Simulation summary

| compound | space group | case | functional | result | measured |
|---|---|---|---|---|---|
| BaSrZr$_2$O$_6$ | P4/mmm, #123 | under an applied pressure of 6 GPa | r2SCAN meta-GGA | lattice constant a 5.844 Å; lattice parameter c 4.130 Å; mass density 5.926 g cm⁻³; mean distance to the closest neighbouring atom 2.235 Å; d$_{min}$(Ba–first shell) 2.922 Å; distance from barium to the furthest atom in its first coordination sphere 2.940 Å | - |
| TiMo2CrB4 | Amm2 | - | DFT (PBE) | lattice constant a 6.081 Å; cell parameter along the b axis 3.119 Å; lattice parameter c 8.332 Å; mass density 7.042 g cm⁻³; mean distance to the closest neighbouring atom 2.047 Å; d$_{min}$(Mo–first shell) 2.284 Å | - |
| InAlO$_3$ | R3c, #161 | (0001)-plane biaxial strain: +4.5% | DFT (PBE) | lattice constant a 5.433 Å; lattice parameter c 13.14 Å; mass density 5.630 g cm⁻³; mean distance to the closest neighbouring atom 2.002 Å; d$_{min}$(O–first shell) 1.956 Å; distance from oxygen to the furthest atom in its first coordination sphere 2.339 Å | - |
| Pb2ZrTiO6 | Pmm2 | -2.4% biaxial strain in the (010) plane | DFT (PBE) | lattice constant a 3.932 Å; cell parameter along the b axis 8.112 Å; lattice parameter c 4.357 Å; mass density 7.761 g cm⁻³; mean distance to the closest neighbouring atom 2.044 Å; d$_{min}$(Ti–first shell) 1.761 Å | - |
| Ta$_2$NbAl$_9$ | Fmmm, #69 | under uniaxial strain of +0.8% in the [001] direction | DFT (PBE) | lattice constant a 5.452 Å; cell parameter along the b axis 8.581 Å; lattice parameter c 16.50 Å; mass density 6.003 g cm⁻³; mean distance to the closest neighbouring atom 2.726 Å; d$_{min}$(Ta–first shell) 2.726 Å | - |
| SnGe3SSe3 | Pm | - | rev-vdW-DF2 | lattice constant a 4.426 Å; cell parameter along the b axis 3.904 Å; lattice parameter c 11.05 Å; mass density 5.268 g cm⁻³; mean distance to the closest neighbouring atom 2.561 Å; conventional unit cell angle β 90.04 ° | - |
| Ti$_2$WNiSi$_4$ | Pm, #6 | (100)-plane biaxial strain: -2% | DFT (PBEsol) | lattice constant a 5.084 Å; cell parameter along the b axis 3.581 Å; lattice parameter c 5.964 Å; mass density 6.931 g cm⁻³; mean distance to the closest neighbouring atom 2.402 Å; d$_{min}$(Ni–first shell) 2.301 Å | - |
| Pr$_2$V$_6$AsP$_4$ | I4/mmm, #139 | - | DFT (PBE) | lattice constant a 3.800 Å; lattice parameter c 30.62 Å | - |
| NiAl$_5$ | C2/m, #12 | under uniaxial strain of -1.5% in the [100] direction | DFT (PBE) | lattice constant a 13.92 Å; cell parameter along the b axis 2.877 Å; lattice parameter c 4.749 Å; mass density 3.584 g cm⁻³; mean distance to the closest neighbouring atom 2.651 Å; d$_{min}$(Al–first shell) 2.612 Å | - |
| CoCu | P-6m2 | - | DFT (PBEsol) | lattice constant a 2.454 Å; lattice parameter c 4.175 Å; mass density 9.339 g cm⁻³; mean distance to the closest neighbouring atom 2.454 Å; minimum pair distance r$_{min}$ around Cu sites 2.454 Å | - |
| Zn$_3$CoBr$_8$ | - | nanosheet | r2SCAN meta-GGA | lattice constant a 7.505 Å; mean distance to the closest neighbouring atom 2.606 Å; thickness d from the bottommost to the topmost atom 2.957 Å | - |
| PtNiSi$_2$ | Pmn2$_1$, #31 | (010)-plane biaxial strain: -3.6% | DFT (PBE) | lattice constant a 3.395 Å; cell parameter along the b axis 5.623 Å; lattice parameter c 5.627 Å; mass density 9.584 g cm⁻³; mean distance to the closest neighbouring atom 2.338 Å; d$_{min}$(Ni–first shell) 2.316 Å | - |
| SiO$_2$ | Pccn, #56 | - | r2SCAN meta-GGA | lattice constant a 4.714 Å; cell parameter along the b axis 8.065 Å; lattice parameter c 8.588 Å; mass density 2.445 g cm⁻³; mean distance to the closest neighbouring atom 1.608 Å; d$_{min}$(Si–first shell) 1.601 Å | SiO2 (hexagonal): density 2650 kg/m³ (298 K) |
| TaNbO$_5$ | Pmc2$_1$, #26 | - | r2SCAN meta-GGA | lattice constant a 3.557 Å; cell parameter along the b axis 12.18 Å; lattice parameter c 5.571 Å; mass density 4.868 g cm⁻³; mean distance to the closest neighbouring atom 1.855 Å; d$_{min}$(Ta–first shell) 1.819 Å | - |
| PbSnPBi | R3m, #160 | under an applied pressure of 3 GPa | DFT (PBE) | lattice constant a 4.773 Å; lattice parameter c 18.98 Å; mass density 7.528 g cm⁻³; mean distance to the closest neighbouring atom 2.788 Å; d$_{min}$(Sn–first shell) 2.806 Å; distance from tin to the furthest atom in its first coordination sphere 2.996 Å | - |
| B20 CoSi | P2$_1$3, #198 | - | DFT (PBEsol) | lattice constant a 4.383 Å; mass density 6.865 g cm⁻³; mean distance to the closest neighbouring atom 2.296 Å | a = 4.444 Å (cubic), density 6.5 g/cm³ (B20) |